hydrogen-terminated germanium (110) with one Ge-H bond per top-layer atom, etch step (*Ge)(*GeH)2Ge(OH) + H2O(g) → (*Ge)(*GeH)Ge(OH)2 + *GeH2 (H2O breaking the Ge-Ge chain bond), A_cell = 1.36 nm² by r²SCAN+rVV10 → zero-point contribution to the activation barrier measured from the adsorbed reactant -0.11 eV, zero-point correction to the barrier measured from the separated reactants -0.04 eV, zero-point vibrational energy (ZPVE) correction to the pre-reaction adsorption energy 0.07 eV, ZPE correction to ΔE_rxn (product relative to separated reactants) 0.01 eV
OH-terminated α-cristobalite SiO2(101) with 4.9 OH nm⁻² as single silanols, reaction O-H* + SiCl4 + pyridine → O-SiCl3* + pyridine·HCl (first ligand exchange), A_cell = 1.63 nm² by r²SCAN+rVV10 → zero-point vibrational energy (ZPVE) correction to the barrier from the adsorbed state -0.06 eV, zero-point vibrational energy (ZPVE) correction to the transition state energy with respect to the isolated reactants -0.02 eV, zero-point correction to the co-adsorption energy of both molecules before reaction 0.04 eV, zero-point vibrational energy (ZPVE) correction to the energy of reaction, from separated reactants to separated products -0.05 eV
hydroxylated monoclinic ZrO2(001), with 7.5 bridging OH per nm², reaction O-H* + Ta(NMe2)5 → O-Ta(NMe2)4* + HNMe2 (first ligand exchange), 1.07 nm² cell by r²SCAN+rVV10 (remark: crowded by its periodic images) → ZPE contribution to the surface reaction barrier Ea, referenced to the adsorbed reactant -0.05 eV, difference in zero-point energy between the transition state and the separated reactants -0.05 eV
Ta(110) with its terrace covered by 0.8 Cl per nm², etch step *TaCl2 + *Cl → TaCl3(g) (the Ta is an adatom, and takes Cl from the terrace), 1.23 nm² slab cell by r²SCAN+rVV10 (remark: the saddle may be that of another motion) → ZPE correction to Ea -0.01 eV
β-Si3N4(0001) with respective NH2 and NH surface densities of 6.0 and 6.0 nm⁻², reaction N-H* + SiH3Cl → N-SiH3* + HCl (first ligand exchange), A_cell = 1.50 nm² by r²SCAN+rVV10 → zero-point correction to the activation barrier (from an intermediate) -0.09 eV, zero-point vibrational energy (ZPVE) correction to the transition state energy with respect to the isolated reactants -0.04 eV, ΔZPE of adsorption prior to reaction 0.06 eV, zero-point vibrational energy (ZPVE) correction to the energy of reaction, from separated reactants to separated products -0.11 eV
otherwise clean InN(11-20) surface, reaction C2H5* + H* → C2H6(g) (recombinative desorption) at two bonded surface atoms (In-C2H5 and N-H), in-plane supercell area 1.40 nm² by r²SCAN+rVV10 → ΔE_ZPE of activation -0.04 eV, zero-point energy correction to the reaction energy to the separated products -0.02 eV
hydroxylated m-HfO2(-111) with 2.3 terminal and 2.3 bridging OH groups per nm², reaction O-Zr(C5H5)(NMe2)2* + H2O → O-Zr(C5H5)(NMe2)(OH)* + HNMe2 (co-reactant's ligand exchange; following O-H* + ZrCp(NMe2)3 → O-Zr(C5H5)(NMe2)2* + HNMe2; the grafted Zr is bonded to two O of the surface), in-plane supercell area 1.31 nm² by r²SCAN+rVV10 → ZPE contribution to the surface reaction barrier Ea, referenced to the adsorbed reactant -0.08 eV, difference in zero-point energy between the transition state and the separated reactants 0.05 eV, zero-point vibrational energy (ZPVE) correction to the adsorption energy of the reactant before it reacts 0.13 eV, zero-point correction to ΔE_rxn, from the separated reactants to the separated products 0.05 eV